{"formula": "NbNiB2", "sg": "Pnma", "case": "(101) face, outermost layer 2 Ni, subsurface 2 B", "xc": "r2SCAN meta-GGA", "surface energy [J/m2]": 3.08}
{"formula": "chalcopyrite GaAlP2", "case": "(101) face, outermost layer half a layer of P, subsurface Ga, P and Al, from the bulk band edges", "xc": "HSE06 hybrid DFT", "electron affinity [eV]": 3.15}
{"formula": "PtOF2", "sg": "Pca21", "case": "oxygen-on-fluorine antisite (OF), site 4a at 0.16 0.73 0.17, in equilibrium with the phases into which the crystal would decompose", "xc": "r²SCAN+rVV10 with HSE06 band edges", "remark": "further charges may be stable", "formation energy with Fermi level at valence band top (charge 0) [eV]": 0.71, "formation energy with Fermi level at valence band top (charge -1) [eV]": 2.63}
{"formula": "BaSr3Ti4O12", "sg": "P4/mmm", "case": "neutral vacancy on the oxygen sublattice (VO), site 2h at 0.5 0.5 0.25, O-rich", "xc": "r2SCAN meta-GGA", "unrelaxed formation energy [eV]": 6.40, "change of net moment [μB]": 0.0}
{"formula": "Ba5Bi2O10", "sg": "Cc", "case": "fluorine on the oxygen site (FO), site 4a at 0.45 0.42 0.37, in equilibrium with the phases into which the crystal would decompose", "xc": "r²SCAN with HSE06 band edges", "formation energy with Fermi level in mid gap [eV]": -0.38}
{"formula": "Ca4MgAu", "sg": "F-43m", "case": "Ca/Mg site exchange, charge: 0", "xc": "r2SCAN meta-GGA", "energy to exchange two nearby atoms [eV]": 0.48}
{"formula": "Y4Rh3Zn", "sg": "Pmmm", "case": "(011) surface, ending in Rh (out of YRh) over YZn", "xc": "r2SCAN meta-GGA", "work function [eV]": 3.60}
{"formula": "Zn4SeS3", "sg": "P-43m", "case": "S/Se site exchange, charge: 0", "xc": "r2SCAN meta-GGA", "energy to exchange two nearby atoms [eV]": -0.03}